At the r2SCAN+SOC level, NbMo4Si (Amm2, #38) (-1% uniaxial strain along [001]) shows a DOS within ~0.2 eV of E_F of 0.780 states/eV per atom, an E_strained − E_unstrained of 1.115 meV per atom and an applied uniaxial stress (σ > 0 for tension) of -2.297 GPa.
At the r2SCAN+rVV10 level, NiAs-type TiAs (at 6 GPa) shows a DOS within ~0.2 eV of E_F of 0.719 states/eV per atom and a mean Fermi speed of 3.330 10⁵ m/s.
According to HSE06 hybrid DFT, CoInSn4 (P4/mmm, #123) (on the lattice of CoAuSn4) (remark: doubtful) has a DOS within ~0.2 eV of E_F of 0.363 states/eV per atom.
At the r2SCAN meta-GGA level, Fe3Co4Ge (P4/mmm, #123) (at 8 GPa) shows a DOS within ~0.2 eV of E_F of 0.303 states/eV per atom, a spin polarization near the Fermi level of -0.37 % and a maximum local spin moment of 3.126 Bohr magnetons.